{"compound": "tungsten (110) surface with an ordered (2×1) oxygen adlayer in three-fold hollows at half-monolayer coverage", "system": "reaction Ru(tmm)(CO)3 → C7H5O3Ru* + H* (by C-H scission, on the surface's metal atoms; Ru(tmm)(CO)3 = tricarbonyl(trimethylenemethane)ruthenium), 1.13 nm² cell, gas at 10 Pa", "method": "transition-state theory on rev-vdW-DF2//r2SCAN+rVV10", "remark": "this method missed its lab check on sticking probabilities; a bond of the adsorbed molecule is much longer than in the gas; a lower, reacted state exists; a structure isn't fully relaxed; the saddle may be that of another motion", "Arrhenius activation energy of the reaction from the adsorbed state (250 °C) [eV]": 1.00, "log10 of the rate constant of the reaction from the adsorbed state in s⁻¹ (250 °C)": 5.0}
{"compound": "bare Cu(111) surface", "system": "reaction Ru(EtCp)2 → C14H17Ru* + H* (by C-H scission; Ru(EtCp)2 = bis(ethylcyclopentadienyl)ruthenium) at a full inhibitor layer of thiophene (bound by thiophene → C4H3S* + ½ H2; 4.7 per nm²), 1.48 nm² cell, gas at 10 Pa", "method": "transition-state theory on optB88-vdW//r2SCAN+rVV10", "remark": "not checked against measurements; a higher saddle may lie on the way; an unconfirmed saddle; the inhibitors move aside, over an unknown barrier; with estimated vibrations", "Arrhenius activation energy of the reaction from the adsorbed state (250 °C) [eV]": 2.76, "log10 of the rate constant of the reaction from the adsorbed state in s⁻¹ (250 °C)": -12.8, "log10 of the reverse rate constant in s⁻¹ (250 °C)": 5.4, "log10 of the reaction probability per collision (250 °C)": -23.3}
{"compound": "bare Mo(110) surface", "system": "reaction Mo(CO)6 → Mo(CO)5* + CO* at a full inhibitor layer of N,N-dimethylaniline (bound by PhNMe2 → C8H10N* + ½ H2; 2.0 per nm²), less one molecule per cell,, 1.54 nm² cell, gas at 10 Pa", "method": "transition-state theory on r2SCAN+rVV10", "remark": "not checked against measurements; an unconfirmed saddle; with estimated vibrations", "Arrhenius activation energy of the reaction from the adsorbed state (250 °C) [eV]": 0.27, "log10 of the prefactor of the reaction from the adsorbed state in s⁻¹ (250 °C)": 13.1, "log10 of the rate constant of the reaction from the adsorbed state in s⁻¹ (250 °C)": 10.5, "log10 of the reverse rate constant in s⁻¹ (250 °C)": 7.3, "log10 of the forward rate per site in s⁻¹, ignoring the reverse reaction (250 °C)": 4.2}
{"compound": "a-HfO2 (6.7 OH/nm²) bearing O-WF5* from O-H* + WF6 → O-WF5* + HF", "system": "reaction WF5* + H2 → WHF4* + HF, 1.19 nm² cell, gas at 10 Pa", "method": "transition-state theory on optB88-vdW//r2SCAN+rVV10", "remark": "not checked against measurements; one patch of a glass that a learned potential made; the precursor's own reaction is doubtful", "Arrhenius activation energy of the reaction from the adsorbed state (250 °C) [eV]": 1.71, "log10 of the rate constant of the reaction from the adsorbed state in s⁻¹ (250 °C)": -5.9, "log10 of the reverse rate constant in s⁻¹ (250 °C)": 3.1, "Arrhenius activation energy of desorption of the gaseous product (250 °C) [eV]": 0.33, "log10 of the rate constant of desorption of the gaseous product in s⁻¹ (250 °C)": 12.3, "log10 of the reaction probability per collision (250 °C)": -19.0}